Calculated properties

crystal & case & functional & remark & result \\
\hline
aqueous reaction Si(NH$_2$)$_2$(OH)-NHSiH$_3$ + F⁻ (Si–N cleavage, SiN_x cluster model) & 3 added explicit waters, c(etchant) = 1 mol/L, along the associative path & r2SCAN-D4/SMD//B3LYP-D4 & this method missed its lab check & G$_{rel}$ of the reactant complex (RC) at 25 °C, with the infinitely separated reactants set to zero 16.3 kJ mol⁻¹; Gibbs energy of activation Δ‡G for TS1 measured from the isolated reactants (formation of the Si-F bond, 25 °C) 45.7 kJ mol⁻¹; free energy of intermediate 1 (adduct) at 25 °C with respect to the separated reactants 27.6 kJ mol⁻¹; ΔG(separated reactants → TS2) at 25 °C (H transfer) 54.9 kJ mol⁻¹; ΔG(IM2) relative to isolated reactants (adduct, T = 25 °C) 53.1 kJ mol⁻¹; Gibbs free energy of TS3 (Si-N bond cleavage and H transfer) relative to the separated reactants at 25 °C 57.9 kJ mol⁻¹ \\
aqueous cleavage of the Si-H bond of Si(OSiH3)3-H (a cluster model of silicon's native oxide) by OH⁻ with N(CH3)4⁺ & extra explicit H2O: 3, etchant: 1 mol/L, preassociated, mechanism: associative & ωB97M-V/SMD//B3LYP-D4 & this method missed its lab check & G$_{rel}$ of the reactant complex (RC) at 25 °C, with the infinitely separated reactants set to zero 33.9 kJ mol⁻¹; Gibbs energy of activation Δ‡G for TS1 measured from the isolated reactants (formation of the Si-O bond, 25 °C) 43.9 kJ mol⁻¹; free energy of intermediate 1 (adduct) at 25 °C with respect to the separated reactants -8.0 kJ mol⁻¹; free energy of the second transition state (Si–H bond breaking) relative to the isolated reactants at 25 °C 40.5 kJ mol⁻¹; Gibbs energy of the 2nd intermediate with respect to the infinitely separated reactants at 25 °C (bond ruptured, new group attached to the centre) 12.9 kJ mol⁻¹; Gibbs free energy change at 25 °C from the isolated reactants to the third transition state (transfer of hydrogen) 29.9 kJ mol⁻¹ \\
aqueous cleavage of the Zn-O bond of Zn(OH)(H2O)2-OZn(OH)(H2O)2 (a cluster model of an oxide of In, Ga, Zn or Sn, such as IGZO or ITO) by water & hydrolysis in pure H₂O, 3 explicit waters in addition to the reactants & r2SCAN-D4/SMD//B3LYP-D4 & this method missed its lab check; includes the metal's uptake of water; the metal may hold too few waters; forms with a further bridge, which can be much lower, were left out & G$_{rel}$ of the reactant complex (RC) at 25 °C, with the infinitely separated reactants set to zero -20.5 kJ mol⁻¹; relative Gibbs free energy of the Zn–O cleavage TS at 25 °C (separated reactants = 0) 15.4 kJ mol⁻¹; free energy of the product complex with respect to the isolated reactants at 25 °C -8.9 kJ mol⁻¹ \\
the aqueous cleavage of the Ge-H bond of GeH(GeH3)2-H (a cluster model of germanium) by HF & 1 further explicit water, etchant at 1 mol/L, direct path with no adduct & ωB97M-V/C-PCM//B3LYP-D4 & this method missed its lab check & G$_{rel}$ of the reactant complex (RC) at 25 °C, with the infinitely separated reactants set to zero 38.0 kJ mol⁻¹; Gibbs free energy of activation for Ge–F bond formation, Ge–H bond cleavage and H transfer at 25 °C relative to the separated reactants 177.0 kJ mol⁻¹; free energy of the product complex with respect to the isolated reactants at 25 °C 21.4 kJ mol⁻¹ \\
aqueous cleavage of the Si-O bond of Si(OSiH3)2(SiH3)-OSiH3 (a cluster model of silicon's native oxide) by water (helped by H3PO4) & direct mechanism with no adduct intermediate, 3 additional explicit waters, etchant concentration 1 mol/L & r2SCAN-D4/SMD//B3LYP-D4 & this method missed its lab check & G$_{rel}$ of the reactant complex (RC) at 25 °C, with the infinitely separated reactants set to zero 31.3 kJ mol⁻¹; G(TS) − G(separated reactants) at 25 °C for forming Si-O, breaking Si-O and transferring 3 H 91.2 kJ mol⁻¹; free energy of the product complex with respect to the isolated reactants at 25 °C 30.0 kJ mol⁻¹ \\
Si–Cl bond cleavage in SiCl$_3$-Cl by OH⁻ in aqueous solution & 3 added explicit waters, c(etchant) = 1 mol/L, along the associative path & ωB97M-V/C-PCM//B3LYP-D4 & this method missed its lab check & G$_{rel}$ of the reactant complex (RC) at 25 °C, with the infinitely separated reactants set to zero 36.0 kJ mol⁻¹; ΔG$_{TS1}$ referenced to the separate reactants (Si–O bond making and H transfer, T = 25 °C) 48.8 kJ mol⁻¹; Gibbs free energy of the intermediate (adduct) relative to the separated reactants at 25 °C -111.7 kJ mol⁻¹; free energy of the second transition state (Si–Cl bond breaking) relative to the isolated reactants at 25 °C -104.8 kJ mol⁻¹; free energy of the product complex with respect to the isolated reactants at 25 °C -143.5 kJ mol⁻¹ \\
the aqueous cleavage of the Si-O bond of SiF3-OSO2OH (a cluster model of SiO2 in sulfuric acid) by H3PO4 & 3 further explicit waters, etchant at 1 mol/L, associative path & LC-ωPBE-D3(BJ)/SMD//B3LYP-D4 & this method missed its lab check & G$_{rel}$ of the reactant complex (RC) at 25 °C, with the infinitely separated reactants set to zero -42.1 kJ mol⁻¹; Gibbs energy of activation Δ‡G for TS1 measured from the isolated reactants (formation of the Si-O bond, 25 °C) -32.4 kJ mol⁻¹; free energy of intermediate 1 (adduct) at 25 °C with respect to the separated reactants -61.5 kJ mol⁻¹; G(TS2) − ΣG(isolated reactants) for the Si–O bond-forming step at 25 °C -45.7 kJ mol⁻¹; ΔG(IM2) relative to isolated reactants (adduct, T = 25 °C) -73.9 kJ mol⁻¹; Gibbs free energy of TS3 (Si-O bond cleavage and H transfer) relative to the separated reactants at 25 °C -37.6 kJ mol⁻¹ \\
Si-Si bond cleavage in Si(OH)F$_2$-SiH$_3$ (a cluster model of silicon) by HF in aqueous solution & 3 added explicit waters, c(etchant) = 1 mol/L, along the associative path & LC-ωPBE-D3(BJ)/SMD//B3LYP-D4 & this method missed its lab check & G$_{rel}$ of the reactant complex (RC) at 25 °C, with the infinitely separated reactants set to zero 21.5 kJ mol⁻¹; free energy of TS1 with respect to the isolated reactants at 25 °C (Si–F formation with 2 H transfers) 36.1 kJ mol⁻¹; free energy of intermediate 1 (adduct) at 25 °C with respect to the separated reactants 21.6 kJ mol⁻¹; ΔG$_{TS2}$ (Si-Si breaking, T = 25 °C, relative to the free reactants) 115.3 kJ mol⁻¹; Gibbs energy of the 2nd intermediate with respect to the infinitely separated reactants at 25 °C (bond ruptured, new group attached to the centre) 94.1 kJ mol⁻¹; relative free energy of TS3 (3 H transfers, 25 °C, isolated reactants = 0) 94.0 kJ mol⁻¹ \\
the aqueous cleavage of the Si-O bond of Si(OSiH3)2(CH3)-OSiH3 (a cluster model of a low-k organosilicate) by water (helped by F⁻) & 3 further explicit waters, etchant at 1 mol/L, associative path & ωB97M-V/C-PCM//B3LYP-D4 & this method missed its lab check & G$_{rel}$ of the reactant complex (RC) at 25 °C, with the infinitely separated reactants set to zero 38.0 kJ mol⁻¹; Gibbs energy of activation Δ‡G for TS1 measured from the isolated reactants (formation of the Si-O bond, 25 °C) 73.6 kJ mol⁻¹; Gibbs free energy of the intermediate (adduct) relative to the separated reactants at 25 °C 67.8 kJ mol⁻¹; Gibbs free energy of TS2 (Si–O bond cleavage with H transfer) relative to the separated reactants at 25 °C 97.4 kJ mol⁻¹; free energy of the product complex with respect to the isolated reactants at 25 °C 27.1 kJ mol⁻¹ \\
the aqueous cleavage of the Si-H bond of Si(SiH3)3-H (a cluster model of silicon) by two HF & 3 further explicit waters, etchant at 1 mol/L, its parts already together, direct path with no adduct & LC-ωPBE-D3(BJ)/SMD//B3LYP-D4 & this method missed its lab check & G$_{rel}$ of the reactant complex (RC) at 25 °C, with the infinitely separated reactants set to zero 32.6 kJ mol⁻¹; ΔG$_{TS}$ relative to the free reactants at 25 °C (Si–F formed, Si–H broken, 5 H transferred) 105.2 kJ mol⁻¹; free energy of the product complex with respect to the isolated reactants at 25 °C -10.4 kJ mol⁻¹ \\
NH$_2$O⁻-induced Si–C bond scission in Si(OH)$_3$–CH$_3$ (low-k OSG cluster model) in aqueous solution & 3 added explicit waters, c(etchant) = 1 mol/L, along the associative path & LC-ωPBE-D3(BJ)/SMD//B3LYP-D4 & this method missed its lab check & G$_{rel}$ of the reactant complex (RC) at 25 °C, with the infinitely separated reactants set to zero -8.6 kJ mol⁻¹; Gibbs energy of activation Δ‡G for TS1 measured from the isolated reactants (formation of the Si-O bond, 25 °C) 31.2 kJ mol⁻¹; Gibbs free energy of the intermediate (adduct) relative to the separated reactants at 25 °C 24.8 kJ mol⁻¹; free energy of the second transition state (Si–C bond breaking and hydrogen transfer) relative to the isolated reactants at 25 °C 137.0 kJ mol⁻¹; free energy of the product complex with respect to the isolated reactants at 25 °C -86.2 kJ mol⁻¹ \\
the aqueous cleavage of the Si-O bond of Si(OH)2(O⁻)-OSiH3 (a cluster model of SiO2 in an alkali) by water (helped by H3PO4) & 3 further explicit waters, etchant at 1 mol/L, associative path & LC-ωPBE-D3(BJ)/SMD//B3LYP-D4 & this method missed its lab check & G$_{rel}$ of the reactant complex (RC) at 25 °C, with the infinitely separated reactants set to zero -54.6 kJ mol⁻¹; Gibbs energy of activation Δ‡G for TS1 measured from the isolated reactants (formation of the Si-O bond, 25 °C) -7.6 kJ mol⁻¹; free energy of intermediate 1 (adduct) at 25 °C with respect to the separated reactants -14.9 kJ mol⁻¹; ΔG(IM2) relative to isolated reactants (adduct, T = 25 °C) -8.7 kJ mol⁻¹; ΔG(INT3, adduct) vs. separated reactants at 25 °C -1.8 kJ mol⁻¹; Gibbs free energy of the fourth transition state (Si-O bond cleavage) relative to the separated reactants at 25 °C 3.3 kJ mol⁻¹ \\
silicon–carbon bond scission by the HF$_2$⁻ ion in water for SiC or SiCO modeled as the cluster Si(OH)$_3$-CH$_2$CH$_2$SiH$_3$ & direct mechanism with no adduct intermediate, 3 additional explicit waters, etchant concentration 1 mol/L & PBE0-D3(BJ)/SMD//B3LYP-D4 & this method missed its lab check & G$_{rel}$ of the reactant complex (RC) at 25 °C, with the infinitely separated reactants set to zero 6.0 kJ mol⁻¹; Gibbs energy of the transition state relative to the separated reactants (Si-F forms, Si-C breaks and H transfer, 25 °C) 162.6 kJ/mol; free energy of the product complex with respect to the isolated reactants at 25 °C -90.9 kJ mol⁻¹ \\
the aqueous cleavage of the Si-Si bond of SiH2(SiH3)-SiH3 (a cluster model of silicon) by two HF & 3 further explicit waters, etchant at 1 mol/L, its parts already together, direct path with no adduct & DLPNO-CCSD(T)/CBS//B3LYP-D4 plus ωB97M-V/SMD solvation & this method missed its lab check & G$_{rel}$ of the reactant complex (RC) at 25 °C, with the infinitely separated reactants set to zero 33.5 kJ mol⁻¹; Gibbs energy at 25 °C of the activated complex (forming Si···F, breaking Si···Si, transfer of 5 H) minus that of the isolated reactants 136.9 kJ mol⁻¹; free energy of the product complex with respect to the isolated reactants at 25 °C -42.1 kJ mol⁻¹ \\
aqueous F⁻ attack on cluster-modeled low-k organosilicate (Si(OSiH$_3$)$_3$-CH$_3$) with Si-C bond rupture & 3 added explicit waters, c(etchant) = 1 mol/L, along the associative path & LC-ωPBE-D3(BJ)/SMD//B3LYP-D4 & this method missed its lab check & G$_{rel}$ of the reactant complex (RC) at 25 °C, with the infinitely separated reactants set to zero 46.7 kJ mol⁻¹; Gibbs energy of activation Δ‡G for TS1 measured from the isolated reactants (formation of the Si-F bond, 25 °C) 67.6 kJ mol⁻¹; Gibbs free energy of the intermediate (adduct) relative to the separated reactants at 25 °C 57.3 kJ mol⁻¹; Gibbs energy of the second transition state relative to the separated reactants (Si-O forms, Si-C breaks and H transfer, 25 °C) 199.8 kJ/mol; free energy of the product complex with respect to the isolated reactants at 25 °C -46.7 kJ mol⁻¹ \\
silicon–carbon bond scission by the OH⁻ ion in water for SiC or SiCO modeled as the cluster Si(OH)$_2$F-CH$_2$SiH$_3$ & 3 added explicit waters, c(etchant) = 1 mol/L, along the associative path & PBE0-D3(BJ)/SMD//B3LYP-D4 & this method missed its lab check & G$_{rel}$ of the reactant complex (RC) at 25 °C, with the infinitely separated reactants set to zero -21.3 kJ mol⁻¹; free energy of TS1 with respect to the isolated reactants at 25 °C (Si–O formation with 2 H transfers) 39.3 kJ mol⁻¹; Gibbs free energy of the intermediate (adduct) relative to the separated reactants at 25 °C 6.5 kJ mol⁻¹; free energy of the second transition state (Si–C bond breaking and hydrogen transfer) relative to the isolated reactants at 25 °C 95.0 kJ mol⁻¹; free energy of the product complex with respect to the isolated reactants at 25 °C -91.8 kJ mol⁻¹ \\
oxidation of the Si–Si bond in the silicon cluster model SiF$_3$–Si(SiH$_3$)$_3$ by aqueous peracetic acid & multistep oxidation in 1 M etchant with 3 extra explicit solvent waters & ωB97M-V/SMD//B3LYP-D4 & this method missed its lab check & G$_{rel}$ of the reactant complex (RC) at 25 °C, with the infinitely separated reactants set to zero 22.5 kJ mol⁻¹; ΔG$_{TS1}$ referenced to the separate reactants (Si–O bond making and H transfer, T = 25 °C) 34.5 kJ mol⁻¹; Gibbs free energy of the intermediate (adduct) relative to the separated reactants at 25 °C 21.3 kJ mol⁻¹; TS2 free energy relative to the sum of the isolated reactants (Si-O forms as Si-Si and O-O break with H transfer, T = 25 °C) 47.3 kJ mol⁻¹; free energy of the product complex with respect to the isolated reactants at 25 °C -487.3 kJ mol⁻¹ \\
OH⁻ attack on a Ge(SiH$_3$)(OH)$_2$-SiH$_3$ cluster representing SiGe with Ge–Si bond rupture in aqueous medium & 3 added explicit waters, c(etchant) = 1 mol/L, along the associative path & DLPNO-CCSD(T)/CBS//B3LYP-D4 plus ωB97M-V/SMD solvation & this method missed its lab check & G$_{rel}$ of the reactant complex (RC) at 25 °C, with the infinitely separated reactants set to zero 9.7 kJ mol⁻¹; ΔG$_{TS1}$ referenced to the separate reactants (Ge–O bond making and H transfer, T = 25 °C) 42.9 kJ mol⁻¹; free energy of intermediate 1 (adduct) at 25 °C with respect to the separated reactants 35.4 kJ mol⁻¹; free energy of the second transition state (Ge–Si bond breaking) relative to the isolated reactants at 25 °C 78.4 kJ mol⁻¹; Gibbs energy of the 2nd intermediate with respect to the infinitely separated reactants at 25 °C (bond ruptured, new group attached to the centre) 72.7 kJ mol⁻¹; Gibbs free energy change at 25 °C from the isolated reactants to the third transition state (transfer of hydrogen) 81.8 kJ mol⁻¹ \\
aqueous In(OH)$_2$(H$_2$O)-OIn(OH)$_2$(H$_2$O) + HBr reaction (In–O cleavage, In$_2$O$_3$ cluster model) & with 3 extra waters treated explicitly, 1 mol L⁻¹ preassembled etchant, metal first coordinates the incoming group & ωB97M-V/C-PCM//B3LYP-D4 & this method missed its lab check; includes the metal's uptake of water; the metal may hold too few waters; forms with a further bridge, which can be much lower, were left out & G$_{rel}$ of the reactant complex (RC) at 25 °C, with the infinitely separated reactants set to zero -102.9 kJ mol⁻¹; Gibbs energy of activation Δ‡G for TS1 measured from the isolated reactants (formation of the In-Br bond, 25 °C) -107.9 kJ mol⁻¹; free energy of the second transition state (In–O bond breaking) relative to the isolated reactants at 25 °C -116.1 kJ mol⁻¹; free energy of the product complex with respect to the isolated reactants at 25 °C -114.3 kJ mol⁻¹ \\
HO$_2$⁻-mediated Si–H bond oxidation of the Si model cluster Si(SiH$_3$)$_3$–H in water & multistep oxidation in 1 M etchant with 3 extra explicit solvent waters & ωB97M-V/SMD//B3LYP-D4 & this method missed its lab check & G$_{rel}$ of the reactant complex (RC) at 25 °C, with the infinitely separated reactants set to zero 20.2 kJ mol⁻¹; Gibbs energy of activation Δ‡G for TS1 measured from the isolated reactants (formation of the Si-O bond, 25 °C) 32.9 kJ mol⁻¹; Gibbs free energy of the intermediate (adduct) relative to the separated reactants at 25 °C 23.1 kJ mol⁻¹; free energy of the product complex with respect to the isolated reactants at 25 °C -405.3 kJ mol⁻¹ \\
aqueous Si–Si hydrolysis of the silicon model cluster Si(OH)$_3$–SiH$_3$ & associative mechanism, in pure water, 3 extra water molecules treated explicitly & PBE0-D3(BJ)/SMD//B3LYP-D4 & this method missed its lab check & G$_{rel}$ of the reactant complex (RC) at 25 °C, with the infinitely separated reactants set to zero 9.2 kJ mol⁻¹; Gibbs energy of activation Δ‡G for TS1 measured from the isolated reactants (formation of the Si-O bond, 25 °C) 58.6 kJ mol⁻¹; free energy of intermediate 1 (adduct) at 25 °C with respect to the separated reactants 49.6 kJ mol⁻¹; ΔG(separated reactants → TS2) at 25 °C (H transfer with Si–Si bond breaking) 94.2 kJ mol⁻¹; Gibbs energy of the 2nd intermediate with respect to the infinitely separated reactants at 25 °C (bond ruptured, new group attached to the centre) 66.1 kJ mol⁻¹; relative free energy of TS3 (3 H transfers, 25 °C, isolated reactants = 0) 66.2 kJ mol⁻¹ \\
the aqueous cleavage of the Si-H bond of Si(OSiH3)3-H (a cluster model of silicon's native oxide) by water (helped by ethylenediamine) & 3 further explicit waters, etchant at 1 mol/L, associative path & r2SCAN-D4/SMD//B3LYP-D4 & this method missed its lab check & G$_{rel}$ of the reactant complex (RC) at 25 °C, with the infinitely separated reactants set to zero 30.0 kJ mol⁻¹; ΔG$_{TS1}$ referenced to the separate reactants (Si–O bond making and H transfer, T = 25 °C) 45.4 kJ mol⁻¹; Gibbs free energy of the intermediate (adduct) relative to the separated reactants at 25 °C 22.7 kJ mol⁻¹; G$_{rel}$ of TS2 (Si-H scission, 2 H transfers, T = 25 °C, isolated reactants as zero) 44.6 kJ mol⁻¹; free energy of the product complex with respect to the isolated reactants at 25 °C -85.3 kJ mol⁻¹ \\
combined attack of HF and H$_3$O⁺ on a Si(OSiH$_3$)(OH)$_2$-OSiH$_3$ cluster representing SiO$_2$ with Si–O bond rupture in aqueous medium & extra explicit H2O: 3, etchant: 1 mol/L, preassociated, mechanism: associative & r2SCAN-D4/SMD//B3LYP-D4 & this method missed its lab check & G$_{rel}$ of the reactant complex (RC) at 25 °C, with the infinitely separated reactants set to zero 28.7 kJ mol⁻¹; free energy of TS1 with respect to the isolated reactants at 25 °C (Si–F formation with 3 H transfers) 63.9 kJ mol⁻¹; free energy of intermediate 1 (adduct) at 25 °C with respect to the separated reactants 22.1 kJ mol⁻¹; ΔG(separated reactants → TS2) at 25 °C (H transfer) 48.4 kJ mol⁻¹; ΔG(IM2) relative to isolated reactants (adduct, T = 25 °C) 42.1 kJ mol⁻¹; Gibbs free energy change at 25 °C from the isolated reactants to the third transition state (transfer of hydrogen) 41.1 kJ mol⁻¹ \\
reaction of the HfO$_2$ model cluster Hf(OH)$_3$-OHf(OH)$_3$ with two molecules of HF in water that breaks the Hf–O bond & with 3 extra waters treated explicitly, 1 mol L⁻¹ preassembled etchant, metal first coordinates the incoming group & ωB97M-V/C-PCM//B3LYP-D4 & this method missed its lab check; includes the metal's uptake of water; the metal may hold too few waters; forms with a further bridge, which can be much lower, were left out & G$_{rel}$ of the reactant complex (RC) at 25 °C, with the infinitely separated reactants set to zero -129.8 kJ mol⁻¹; ΔG$_{TS1}$ referenced to the separate reactants (Hf–F bond making and H transfer, T = 25 °C) -118.6 kJ mol⁻¹; Gibbs free energy of the first intermediate (bond intact, new non-water ligand on the metal) relative to the separated reactants at 25 °C -213.6 kJ mol⁻¹; G$_{rel}$ of TS2 (Hf–F forming, 2 × H transfer, 25 °C, zero at isolated reactants) -155.6 kJ mol⁻¹; Gibbs free energy change at 25 °C from the separated reactants to the second intermediate, with the bond intact and a new non-water ligand on the metal center -261.8 kJ mol⁻¹; relative free energy of TS3 (2 H transfers, 25 °C, isolated reactants = 0) -189.4 kJ mol⁻¹ \\
OH⁻ attack on a SiH(GeH$_3$)(SiH$_3$)-GeH$_3$ cluster representing SiGe with Si–Ge bond rupture in aqueous medium & direct mechanism with no adduct intermediate, 3 additional explicit waters, etchant concentration 1 mol/L & PBE0-D3(BJ)/SMD//B3LYP-D4 & this method missed its lab check & G$_{rel}$ of the reactant complex (RC) at 25 °C, with the infinitely separated reactants set to zero 28.5 kJ mol⁻¹; free energy of TS1 with respect to the isolated reactants at 25 °C (Si–O bond forming, Si–Ge bond breaking, hydrogen transfer) 71.7 kJ mol⁻¹; intermediate free energy referenced to the free reactants (bond broken, entering group bonded to the centre, 25 °C) 33.2 kJ mol⁻¹; ΔG(separated reactants → TS2) at 25 °C (H transfer) 37.0 kJ mol⁻¹; free energy of the product complex with respect to the isolated reactants at 25 °C -25.9 kJ mol⁻¹ \\
the aqueous cleavage of the Hf-N bond of Hf(OH)3-NHHf(OH)3 (a cluster model of the oxidised surface of a nitride of Hf) by HF with H3O⁺ & 3 further explicit waters, etchant at 1 mol/L, its parts already together, a path on which the metal first binds the new group & ωB97M-V/C-PCM//B3LYP-D4 & this method missed its lab check; includes the metal's uptake of water; the metal may hold too few waters; forms with a further bridge, which can be much lower, were left out & G$_{rel}$ of the reactant complex (RC) at 25 °C, with the infinitely separated reactants set to zero -217.1 kJ mol⁻¹; Gibbs energy of activation Δ‡G for TS1 measured from the isolated reactants (formation of the Hf-F bond, 25 °C) -187.8 kJ mol⁻¹; ΔG(INT) relative to isolated reactants (bond unbroken, new metal-bound group other than H₂O, T = 25 °C) -276.7 kJ mol⁻¹; free energy of the product complex with respect to the isolated reactants at 25 °C -337.5 kJ mol⁻¹ \\
water attack on Si(GeH$_3$)(SiH$_3$)(OH)–H (molecular model of SiGe) with Si–H bond scission in the aqueous phase & adduct-free direct route in pure H₂O, 3 explicit waters in addition to the reactants & ωB97M-V/SMD//B3LYP-D4 & this method missed its lab check & G$_{rel}$ of the reactant complex (RC) at 25 °C, with the infinitely separated reactants set to zero 14.1 kJ mol⁻¹; ΔG$_{TS}$ relative to the free reactants at 25 °C (Si–O formed, Si–H broken, 3 H transferred) 108.3 kJ mol⁻¹; free energy of the product complex with respect to the isolated reactants at 25 °C -62.8 kJ mol⁻¹ \\
aqueous cleavage of the Si-Si bond of SiH2(OH)-SiH2PH2 (a cluster model of phosphorus-doped silicon) by F⁻ & 3 added explicit waters, c(etchant) = 1 mol/L, along the associative path & r2SCAN-D4/SMD//B3LYP-D4 & this method missed its lab check & G$_{rel}$ of the reactant complex (RC) at 25 °C, with the infinitely separated reactants set to zero 13.3 kJ mol⁻¹; Gibbs energy of activation Δ‡G for TS1 measured from the isolated reactants (formation of the Si-F bond, 25 °C) 47.9 kJ mol⁻¹; free energy of intermediate 1 (adduct) at 25 °C with respect to the separated reactants 31.9 kJ mol⁻¹; ΔG$_{TS2}$ (Si-Si breaking, T = 25 °C, relative to the free reactants) 49.6 kJ mol⁻¹; Gibbs energy of the 2nd intermediate with respect to the infinitely separated reactants at 25 °C (bond ruptured, new group attached to the centre) 40.0 kJ mol⁻¹; Gibbs free energy change at 25 °C from the isolated reactants to the third transition state (transfer of hydrogen) 33.8 kJ mol⁻¹ \\
F⁻-induced Si–N bond scission in the SiCN model cluster Si(NH$_2$)$_3$-NHCH$_3$ in water & 3 added explicit waters, c(etchant) = 1 mol/L, along the associative path & r2SCAN-D4/SMD//B3LYP-D4 & this method missed its lab check & G$_{rel}$ of the reactant complex (RC) at 25 °C, with the infinitely separated reactants set to zero 19.2 kJ mol⁻¹; Gibbs energy of activation Δ‡G for TS1 measured from the isolated reactants (formation of the Si-F bond, 25 °C) 66.3 kJ mol⁻¹; free energy of intermediate 1 (adduct) at 25 °C with respect to the separated reactants 42.5 kJ mol⁻¹; ΔG(IM2) relative to isolated reactants (adduct, T = 25 °C) 24.2 kJ mol⁻¹; Gibbs free energy of TS3 (Si-N bond cleavage) relative to the separated reactants at 25 °C 47.7 kJ mol⁻¹; free energy of the product complex with respect to the isolated reactants at 25 °C -10.0 kJ mol⁻¹ \\
aqueous cleavage of the Si-O bond of Si(OH)3-OCH3 (a cluster model of deposited SiO2) by F⁻ & 3 added explicit waters, c(etchant) = 1 mol/L, along the associative path & ωB97M-V/SMD//B3LYP-D4 & this method missed its lab check & G$_{rel}$ of the reactant complex (RC) at 25 °C, with the infinitely separated reactants set to zero 11.4 kJ mol⁻¹; Gibbs energy of activation Δ‡G for TS1 measured from the isolated reactants (formation of the Si-F bond, 25 °C) 38.5 kJ mol⁻¹; Gibbs free energy of the intermediate (adduct) relative to the separated reactants at 25 °C 25.7 kJ mol⁻¹; free energy at 25 °C of the transition state TS2 for Si–O cleavage with 2-fold H transfer relative to the reactants at infinite separation 71.6 kJ mol⁻¹; free energy of the product complex with respect to the isolated reactants at 25 °C 24.4 kJ mol⁻¹ \\
aqueous cleavage of the Si-Sb bond of SiH2(OH)-SbH2 (a cluster model of antimony-doped silicon) by F⁻ & 3 added explicit waters, c(etchant) = 1 mol/L, along the associative path & r2SCAN-D4/SMD//B3LYP-D4 & this method missed its lab check & G$_{rel}$ of the reactant complex (RC) at 25 °C, with the infinitely separated reactants set to zero 15.1 kJ mol⁻¹; Gibbs energy of activation Δ‡G for TS1 measured from the isolated reactants (formation of the Si-F bond, 25 °C) 41.8 kJ mol⁻¹; free energy of intermediate 1 (adduct) at 25 °C with respect to the separated reactants 15.1 kJ mol⁻¹; free energy of the second transition state (Si–Sb bond breaking) relative to the isolated reactants at 25 °C 27.8 kJ mol⁻¹; Gibbs energy of the 2nd intermediate with respect to the infinitely separated reactants at 25 °C (bond ruptured, new group attached to the centre) 4.6 kJ mol⁻¹; Gibbs free energy change at 25 °C from the isolated reactants to the third transition state (transfer of hydrogen) 10.1 kJ mol⁻¹ \\
combined attack of HF and H$_3$O⁺ on a Si(OSiH$_3$)$_2$(OH)-OH cluster representing SiO$_2$ with Si–O bond rupture in aqueous medium & extra explicit H2O: 3, etchant: 1 mol/L, preassociated, mechanism: associative & r2SCAN-D4/SMD//B3LYP-D4 & this method missed its lab check & G$_{rel}$ of the reactant complex (RC) at 25 °C, with the infinitely separated reactants set to zero 21.6 kJ mol⁻¹; ΔG$_{TS1}$ referenced to the separate reactants (Si–F bond making and H transfer, T = 25 °C) 64.9 kJ mol⁻¹; free energy of intermediate 1 (adduct) at 25 °C with respect to the separated reactants 43.9 kJ mol⁻¹; ΔG(IM2) relative to isolated reactants (adduct, T = 25 °C) 39.2 kJ mol⁻¹; ΔG(INT3, adduct) vs. separated reactants at 25 °C 39.1 kJ mol⁻¹; free energy ΔG of the fourth reaction intermediate referenced to infinitely separated reactants (adduct, 25 °C) 23.2 kJ mol⁻¹ \\